At the hybrid DFT (HSE06) level, monoclinic HfV$_2$O$_6$ [C2/m] shows a calculated band gap of 2.77 eV. At the DFT (r2SCAN) level, tetragonal ordered K$_{0.5}$Rb$_{0.5}$CaAs [P4mm] shows a calculated band gap of 1.80 eV. According to DFT (r2SCAN), a (1 0 1) slab of scheelite ZrGeO$_4$ (13.3 Å slab) has a calculated band gap of 3.98 eV. At the HISS level, a (11$\bar{2}$0) slab of rhombohedral HgAsP [R3m] (5.1 Å slab) shows a calculated band gap of 1.06 eV. According to hybrid DFT (HSE06), a (11-20) film of Cs4KH5 (about 9 Å thick (on the ordered crystal's own axes), with Rb for the outermost Cs) has a calculated band gap of 3.11 eV. According to HISS+SOC, a (110)-cut slab of HfIrSn (approximately 9 Å thick, with Pt on the outermost Ir sites) has a calculated band gap of 0.00 eV. At the hybrid DFT (HSE06) level, a (1 0 0) slab of monoclinic ordered GaAs$_{0.5}$Sb$_{0.5}$ [P2$_1$] (7.6 Å slab) shows a calculated band gap of 0.38 eV. Experiment gives bulk GaAs0.5Sb0.5 (alloy, F-43m) a band gap of 0.81 eV. At the HISS level, a (1 0 0) slab of orthorhombic TlO$_4$Cl [Pnma] (9.3 Å slab) shows a calculated band gap of 6.90 eV.